- HCOOH* → HCO* + OH* on Ru(0001) precovered with 5.9 Cl atoms/nm², in-plane cell area 1.02 nm²: r2SCAN+rVV10//rev-vdW-DF2 (remark: the same calculation in rev-vdW-DF2 missed its lab check on clean surfaces' barriers; the barrier may be too high, as the path starts above the reactants' lowest state; any barrier to entering the layer is left out) energy of the transition state relative to the gas-phase reactant -0.08 eV
- perovskite CaTiO3 with 6 Pb for Ca in 8 formula units, one quasi-random cell, stress-free, space group Pmm2, pseudocubic axes a ≤ b ≤ c: r2SCAN+rVV10 (remark: not checked against measurements; functionals give different forms of the perovskite cell; includes local shifts around the defects) mean polar displacement of Ti along a 0.000 Å, mean polar displacement of Ti along b 0.000 Å, mean polar displacement of Ti along c 0.388 Å
- amorphous In-Ga-Zn oxide (In:Ga:Zn = 1:3:6), O atom (bonded to 2 Ga and 1 Zn; 3.29 Å from the defect) at interstitial H (charge +1; as a hydroxyl; nearest metals Ga at 2.4 Å, Zn at 2.6 Å, Zn at 2.6 Å, Ga at 2.8 Å and Zn at 3.1 Å): r²SCAN (remark: such values missed their lab check; a learned potential made the glass) quadrupole coupling C_Q of ¹⁷O 6.14 MHz, field-gradient asymmetry η 0.14
- single Ti atom adsorbed at an A-type, square-microfaceted step of Hf(0001): GGA-PBEsol distance to the nearest Hf atom (at the step's foot) 2.78 Å, magnitude of its Hirshfeld spin moment (at the step's foot) 0.85 μB